DFT results

Formula  Symmetry  Functional  Magnetic moment [μB per atom]
Ca<sub>3</sub>Ta<sub>2</sub>O<sub>8</sub>  No. 88  r²SCAN  0.0